Computed values

| Formula | Symmetry | System | Method | Remark | Result |
|---|---|---|---|---|---|
| SnGeSeTe | No. 26 | - | LDA | doubtful | mean electron effective mass 0.16 electron masses |
| Ge8S4Te3Se | No. 8 | - | rev-vdW-DF2 | - | mean distance from Se to its 3 nearest neighbours 2.611 Å; mean distance from Te to its 3 nearest neighbours 2.781 Å |
| SnPb3Te4 | Pm-3m | neutral Pb-on-Sn antisite, 32-atom cell | PBEsol | - | mean outward shift of the defect site's first shell of neighbours 0.038 Å; largest shift of a host atom 0.038 Å |
| ordered CdAs1.5P0.5 | No. 5 | - | PBEsol | - | bulk modulus 46 GPa |
| Sb2Se2Te | - | nanosheet | LDA | doubtful | ionization potential 5.1 eV |
| PbHfSi3O9 | No. 188 | - | LDA | - | mean electron effective mass 1.66 electron masses |
| nevskite (BiSe) | P-3m1 | - | HSE06 | - | computed gap between filled and empty levels 0.187 eV |
| SnSi4C5 | P3m1 | neutral C vacancy (site 3 of 5), 30-atom cell | HSEsol | doubtful: the moment doesn't fit the electron count, so bands are partly filled on this k-mesh | computed widest gap near the Fermi level 1.287 eV; computed gap between filled and empty levels 0.000 eV; net spin moment of the cell 1.333 μB; largest spin moment on one atom 0.147 μB |
| GeSi2C2Sn | No. 156 | neutral V(Si) (next to 4 Ge), supercell of 36 atoms | r2SCAN+SOC | - | density of states within about 0.4 eV of the Fermi level 0.103 states/eV per atom |
| ordered In0.2Al0.8Sb | No. 1 | neutral V(Al) (site 3 of 4), supercell size: 30 atoms, reference: pure elements | PBEsol | doubtful | formation energy 2.3 eV |
| TaWMo2Se8 | No. 25 | neutral Ta(Mo) (site 2 of 2), supercell size: 24 atoms, reference: pure elements | PET-OMat-S (machine-learned potential) | doubtful: it includes the strain energy of another functional's geometry | formation energy -0.4 eV |
| Li2Sb2Se3S | No. 1 | - | PBEsol | - | lattice constant a 5.553 Å; lattice constant b 5.583 Å; lattice constant c 6.884 Å |
| Co3Pd2 | No. 12 | - | MEAM (force field) | - | lowest optical phonon at the zone centre (negative if imaginary) 185.3 cm⁻¹ |
| AgGaOS | No. 25 | - | LDA | doubtful | density of states within about 0.4 eV of the Fermi level 0.118 states/eV per atom |
| WMoS3Te | No. 6 | nanosheet, 2-layer | PBE0@PBE | doubtful | electron affinity 4.6 eV |
| Mg2Zn4S3Se3 | P3m1 | Cu substituting for Zn (site 2 of 4), 1 in 12 | PBEsol | - | computed widest gap near the Fermi level 1.433 eV; computed gap between filled and empty levels 0.000 eV |